First-principles data

low-density a-InGaZnO$_{4}$ (ρ = 4.75 g/cm³), Ga atom (bonded to 4 O; 3.58 Å from the defect) at an O vacancy (charge +2; the missing O was bonded to 2 In and 1 Zn; nearest metals In at 2.5 Å, Zn at 2.6 Å, In at 2.7 Å, Ga at 3.3 Å and Ga at 3.6 Å)
functional: LAK on r2SCAN geometries
remark: such values missed their lab check; a learned potential made the glass; the structure isn't a minimum in HSE06; includes a lasting rearrangement of the glass
quadrupole coupling C_Q of ⁷¹Ga: -22.5 MHz